Calculated properties

ScInO3 (R-3), (0001)-oriented surface, 4.8 Å thin film; LDA; valence band maximum below the vacuum level: 5.8 eV
GaAl3PSbAs2 (Amm2); PW91 (remark: doubtful: it includes the strain energy of another functional's geometry); alloy formation enthalpy from the Amm2 parent compounds GaAl3PSb3 and GaAl3PAs3: 18.11 meV/atom
MnCo2Pd (P4mm), (110)-oriented surface, 3.9 Å thin film; PBE; total magnetic moment per atom: 2.0 μB per atom
Pt2Bi3P (P21); PBEsol; average bond length from P to its 4 closest atoms: 2.517 Å; average bond length from Bi to its 4 closest atoms: 2.813 Å
θ-TaN (P-6m2), (11-20)-oriented surface, 13.3 Å thin film; PBE; surface energy per unit area: 3.1 J/m^2
PtPdGe2 (Pmn2_1), (010)-oriented surface, 17.4 Å thin film; PBEsol (remark: doubtful: it includes the strain energy of another functional's geometry); surface energy per unit area: 1.6 J/m^2
wurtzite GaSb, (10-10)-oriented surface, 3.8 Å thin film; PBE; average nearest-neighbor distance: 2.662 Å; slab thickness d between the centres of the outermost atoms: 2.075 Å; minimum atomic pair distance r_min: 2.662 Å
OsSe2 (Pa-3); PBEsol (remark: doubtful); DOS within ~0.4 eV of EF: 0.082 states/eV per atom
low cristobalite (SiO2), (001)-oriented surface, 12.4 Å thin film; PBE; average nearest-neighbor distance: 1.604 Å; slab thickness d between the centres of the outermost atoms: 11.64 Å; minimum atomic pair distance r_min: 1.523 Å
MoWS3Se (P3m1), As substituting for Se (As_Se) (next to 3 Mo), substitution level 1/6; PBE+D3(BJ); computed largest gap near EF: 0.461 eV; computed energy gap between occupied and unoccupied states: 0.000 eV
Al4InGaSe6, sheet; r2SCAN; E_f: -0.8 eV per atom
LiBGeO4 (I-4), Mg substituting for Li (Mg_Li), -1.2% (001) epitaxial strain, dopant fraction 1/8; PBEsol; computed largest gap near EF: 4.370 eV; computed energy gap between occupied and unoccupied states: 0.000 eV
Cd5STe4 (Cm), I substituting for Te (I_Te) (site 2 of 4), substitution level 1/12; PBEsol; cell parameter a: 7.831 Å; length of lattice vector b: 4.520 Å; unit-cell edge length c: 18.70 Å; ⟨d⟩ from the doped site to its 4 NNs: 3.022 Å; per-atom volume change ΔV/V0: 1.765 %
WC-type VC, (11-20)-oriented surface, 5.6 Å thin film; r2SCAN (remark: doubtful); work function: 4.1 eV; vs lab value: VC (Fm-3m): work function = 3.8 eV
MgPb3 (P-6m2), (11-20)-oriented surface, 5.3 Å thin film; optB88-vdW (remark: doubtful); DOS within ~0.2 eV of EF: 0.493 states/eV per atom
CoTiO3 (R-3), (0001)-oriented surface, 13.8 Å thin film; WC; work function: 4.7 eV
Na6GeSe (P-6m2), neutral Na-site vacancy (V_Na) (3-fold site), relative to the pure elements, supercell of 24 atoms; PBE; E_f: -0.4 eV
WMoO6 (Amm2), sheet, 1-layer; rVV10 (remark: doubtful); work function: 8.7 eV
MnCoAl2, (110) film, approx. thickness 8 Å, Sn instead of the outermost Al; optB86b-vdW; computed Eg: 0.0 eV
chalcopyrite MgSiN2, (110)-oriented surface, 8.1 Å thin film; HSE06@PBE; electron affinity (EA): 2.4 eV
pyrite-type NiS2 (Pa-3); r2SCAN; DOS within ~0.4 eV of EF: 0.745 states/eV per atom
Bi2RuFeO6 (R3), Co substituting for Ru (Co_Ru), substitution level 1/4; PBE (remark: not the ground state; doubtful); DOS within ~0.4 eV of EF: 0.586 states/eV per atom; electron spin polarization in an energy window around EF: -7.64 %; total spin moment per cell: 18.17 μB
W2S3Se (Pm), sheet, 1-layer; vdW-DF; energy of cleavage: 0.3 J/m^2
Li4Zn4As3P (P-43m); r2SCAN (remark: doubtful: it includes the strain energy of another functional's geometry); E_f: -0.6 eV per atom